Calculated properties

transition state of the gas-phase protolysis Rh(EtCp)(CO)2 + PH3 → Rh(PH2)(CO)2 + EtCpH, singlet path; EtCpH: 1-ethylcyclopentadiene by ωB97X-D3(BJ) => length of the developing hydrogen–carbon bond 1.38 Å, H–C Mayer bond order (forming bond) 0.44
reactant complex of the gas-phase protolysis NbH3Cp2 + HCOOH → NbH3(HCOO)Cp + CpH, singlet by ωB97X-D3(BJ) => H-C internuclear distance for the bond formed in going from reactants to products 2.86 Å, hydrogen-carbon bond order from Mayer analysis for the bond that the reaction forms 0.00